{"compound": "AgIn", "space_group": "R-3m", "method": "PBEsol", "energy of formation [eV/atom]": 0.01}
{"compound": "Al2AsBi", "space_group": "P3m1", "method": "r2SCAN", "energy of formation [eV/atom]": -0.23}
{"compound": "WC-type tungsten mononitride", "method": "PBE", "remark": "doubtful: it includes the strain energy of another functional's geometry", "energy of formation [eV/atom]": -0.09, "lab value": "formation enthalpy -24.5 kJ/mol (δ, WC-type, 298 K)"}
{"compound": "InGaTe2", "space_group": "P-6m2", "method": "PBE+D3", "remark": "doubtful: it includes the strain energy of another functional's geometry", "energy of formation [eV/atom]": -0.34}